tetragonal NbTaGe in #129 was studied in PET-OMat-S (machine-learned potential), where its E_form equals -0.30 eV per atom.

Within DFT-HSE06, hexagonal K₂ScInO₄ in #187 (+2% biaxial strain in the (0001) plane) is found to have an a of 3.329 Å, a unit-cell parameter c of 24.33 Å, a ρ_calc of 4.295 g/cc, a mean nearest-neighbour distance of 2.340 Å, a min. K–1NN distance of 2.725 Å and a distance from K to its farthest first-shell neighbor of 2.754 Å.

Pb2MgZnSe4 in Pm (on the lattice of Pb2CdZnSe4) was studied in DFT-r2SCAN, where its orientationally averaged effective hole mass (harmonic average) equals 0.697 m_e.

tetragonal perovskite SrHfO₃ (+1.5% uniaxial strain along [110]) was studied in DFT-r2SCAN, where its cell volume per atom equals 13.7 Å³ per atom.